Calculations on CoPt2Ni2(11-20) surface (space group R3m) (7.9 Å slab) with r2SCAN meta-GGA yield a net magnetic moment of 0.90 μB/atom.
Calculations on IrRhZnSn(110) surface (space group F-43m) (6.6 Å slab) with r2SCAN+SOC yield a density of states within about 0.2 eV of the Fermi level of 0.554 states/eV per atom.
Calculations on the (101) surface of Zr4ZnSb (space group P4/mcc) (4.3 Å film) with GGA-PBEsol yield a density of states within about 0.2 eV of the Fermi level of 1.170 states/eV per atom.
With DFT-LDA, we obtain for Ti3VC3(001) surface (space group Cmcm) (10.8 Å slab) (remark: doubtful: it includes the strain energy of another functional's geometry) a surface energy of 2.08 J/m2.
Calculations on V4Fe5Al(110) surface (space group P4/mmm) (8.0 Å slab) with r2SCAN+rVV10 (remark: doubtful) yield a work function of 4.70 eV.
With r2SCAN meta-GGA, we obtain for Ir3Rh (space group I4/mmm) a density of states within about 0.2 eV of the Fermi level of 0.973 states/eV per atom.
With DFT-LDA, we obtain for Cr4NiGaS8 (space group F-43m) a density of states within about 0.4 eV of the Fermi level of 0.429 states/eV per atom, a spin polarisation near the Fermi level of 61.04 % and a largest spin moment on one atom of 2.952 μB.
With BEEF-vdW, we obtain for Pb3SnSe4(100) surface (space group I4/mmm) (6.1 Å slab) a computed band gap of 1.30 eV.
Calculations on Mo2AlC (space group R3m) with HISS yield a computed band gap of 0.00 eV.
Calculations on RuPdO4 (space group Cmmm) with SevenNet-0 (machine-learned potential) yield a formation energy of -0.72 eV/atom.
Calculations on MgNbRuAl(110) surface (space group F-43m) (17.7 Å slab) with r2SCAN meta-GGA yield a mean distance to the nearest neighbour of 2.656 Å, a distance between the film's outermost nuclei of 17.18 Å and a shortest distance between two atoms of 2.541 Å.
With r2SCAN meta-GGA, we obtain for CaAgF3(11-20) surface (space group R3c) (5.9 Å slab) a computed smallest direct gap of 3.114 eV.